Simulation summary

Formula  System  Functional  Result
COOH at Al-terminated ZrAl3(110) (D0₂₃ phase)  -  rev-vdW-DF2  shortest bond from adsorbate O to surface Al 1.89 Å; shortest bond from adsorbate C to surface Al 2.04 Å; longest O-C bond length within the adsorbate 1.33 Å; O-H bond length within the adsorbate 0.99 Å
OH on fluorinated α-Al2O3(0001), terminal F density 5.1 nm⁻², bridging F density 5.1 nm⁻²  coverage 0.73 per nm², intact  r²SCAN+rVV10  shortest bond from adsorbate O to surface Al 1.92 Å; largest change in O-H bond length on adsorption 0.002 Å